Calculated properties

We ran r2SCAN meta-GGA on Pt2Sc7S2 in Imm2, orthorhombic and found that its Fermi-level DOS projected onto Sc 3d orbitals (per eV per Sc atom) is 0.94, its Fermi-level DOS projected onto Pt 5d orbitals (per eV per Pt atom) is 0.13 and its Fermi-level DOS projected onto S 3p orbitals (per eV per S atom) is 0.032.
We ran r2SCAN meta-GGA on Mg4LaCa in Imm2, orthorhombic and found that its Fermi-level DOS projected onto Ca 3d orbitals (per eV per Ca atom) is 0.80, its Fermi-level DOS projected onto La 5d orbitals (per eV per La atom) is 2.25 and its Fermi-level DOS projected onto La 4f orbitals (per eV per La atom) is 0.13.
When AuIrSr2C in P4/mmm, tetragonal is calculated with r2SCAN meta-GGA, the Fermi-level DOS projected onto Sr 4d orbitals (per eV per Sr atom) is 0.38, the Fermi-level DOS projected onto Ir 5d orbitals (per eV per Ir atom) is 0.30, the Fermi-level DOS projected onto Au 5d orbitals (per eV per Au atom) is 0.025 and the Fermi-level DOS projected onto C 2p orbitals (per eV per C atom) is 0.24.
When Pd3Mg2P in R-3m, rhombohedral is calculated with r2SCAN meta-GGA, the Fermi-level DOS projected onto Pd 4d orbitals (per eV per Pd atom) is 0.32 and the Fermi-level DOS projected onto P 3p orbitals (per eV per P atom) is 0.49.
We ran r2SCAN meta-GGA on Ir2RhCr in Ama2, orthorhombic and found that its Fermi-level DOS projected onto Cr 3d orbitals (per eV per Cr atom) is 1.02, its Fermi-level DOS projected onto Rh 4d orbitals (per eV per Rh atom) is 0.81 and its Fermi-level DOS projected onto Ir 5d orbitals (per eV per Ir atom) is 0.68.
When Al2Ca2SrGe2 in Immm, orthorhombic is calculated with r2SCAN meta-GGA, the Fermi-level DOS projected onto Sr 4d orbitals (per eV per Sr atom) is 0.45, the Fermi-level DOS projected onto Ca 3d orbitals (per eV per Ca atom) is 0.22, the Fermi-level DOS projected onto Al 3p orbitals (per eV per Al atom) is 0.20, the Fermi-level DOS projected onto Ge 4s orbitals (per eV per Ge atom) is 0.001 and the Fermi-level DOS projected onto Ge 4p orbitals (per eV per Ge atom) is 0.15.
We ran r2SCAN meta-GGA on BiCuHf2 in P2_1/m, monoclinic and found that its Fermi-level DOS projected onto Hf 5d orbitals (per eV per Hf atom) is 0.95, its Fermi-level DOS projected onto Cu 3d orbitals (per eV per Cu atom) is 0.17, its Fermi-level DOS projected onto Bi 6s orbitals (per eV per Bi atom) is 0.008 and its Fermi-level DOS projected onto Bi 6p orbitals (per eV per Bi atom) is 0.12.
We ran r2SCAN meta-GGA on Pt2GdCa in P4/mmm, tetragonal and found that its Fermi-level DOS projected onto Ca 3d orbitals (per eV per Ca atom) is 0.26, its Fermi-level DOS projected onto Gd 5d orbitals (per eV per Gd atom) is 0.47, its Fermi-level DOS projected onto Gd 4f orbitals (per eV per Gd atom) is 0.022 and its Fermi-level DOS projected onto Pt 5d orbitals (per eV per Pt atom) is 0.14.
We ran r²SCAN+rVV10 on Ti2SbS6 in C2/m and found that its Fermi-level DOS projected onto Ti 3d orbitals (per eV per Ti atom) is 0.49, its Fermi-level DOS projected onto Sb 5s orbitals (per eV per Sb atom) is 0.29, its Fermi-level DOS projected onto Sb 5p orbitals (per eV per Sb atom) is 0.015 and its Fermi-level DOS projected onto S 3p orbitals (per eV per S atom) is 0.12.
We ran r2SCAN meta-GGA on Ni3CuGa2 in P4/mmm and found that its Fermi-level DOS projected onto Ni 3d orbitals (per eV per Ni atom) is 0.58, its Fermi-level DOS projected onto Cu 3d orbitals (per eV per Cu atom) is 0.12, its Fermi-level DOS projected onto Ga 4s orbitals (per eV per Ga atom) is 0.042 and its Fermi-level DOS projected onto Ga 4p orbitals (per eV per Ga atom) is 0.25.
We ran r2SCAN meta-GGA on In3IrK in Pm-3m, cubic and found that its Fermi-level DOS projected onto Ir 5d orbitals (per eV per Ir atom) is 0.88, its Fermi-level DOS projected onto In 5s orbitals (per eV per In atom) is 0.029 and its Fermi-level DOS projected onto In 5p orbitals (per eV per In atom) is 0.62.
When AgCoLa2C in P4/mmm, tetragonal is calculated with r2SCAN meta-GGA, the Fermi-level DOS projected onto La 5d orbitals (per eV per La atom) is 0.56, the Fermi-level DOS projected onto La 4f orbitals (per eV per La atom) is 0.061, the Fermi-level DOS projected onto Co 3d orbitals (per eV per Co atom) is 0.46, the Fermi-level DOS projected onto Ag 4d orbitals (per eV per Ag atom) is 0.041 and the Fermi-level DOS projected onto C 2p orbitals (per eV per C atom) is 0.051.
We ran r2SCAN meta-GGA on CoPdCu in P4/nmm and found that its Fermi-level DOS projected onto Co 3d orbitals (per eV per Co atom) is 1.09, its Fermi-level DOS projected onto Pd 4d orbitals (per eV per Pd atom) is 0.48 and its Fermi-level DOS projected onto Cu 3d orbitals (per eV per Cu atom) is 0.13.
When Ru2Mn5Cr in C2, monoclinic is calculated with r2SCAN meta-GGA, the Fermi-level DOS projected onto Cr 3d orbitals (per eV per Cr atom) is 0.56, the Fermi-level DOS projected onto Mn 3d orbitals (per eV per Mn atom) is 0.36 and the Fermi-level DOS projected onto Ru 4d orbitals (per eV per Ru atom) is 0.65.
We ran r2SCAN meta-GGA on CuPt6Mo in P4/mmm, tetragonal and found that its Fermi-level DOS projected onto Mo 4d orbitals (per eV per Mo atom) is 0.68, its Fermi-level DOS projected onto Pt 5d orbitals (per eV per Pt atom) is 0.65 and its Fermi-level DOS projected onto Cu 3d orbitals (per eV per Cu atom) is 0.14.
When PtNiY2C in P4/mmm, tetragonal is calculated with r2SCAN meta-GGA, the Fermi-level DOS projected onto Y 4d orbitals (per eV per Y atom) is 0.43, the Fermi-level DOS projected onto Ni 3d orbitals (per eV per Ni atom) is 0.61, the Fermi-level DOS projected onto Pt 5d orbitals (per eV per Pt atom) is 0.17 and the Fermi-level DOS projected onto C 2p orbitals (per eV per C atom) is 0.30.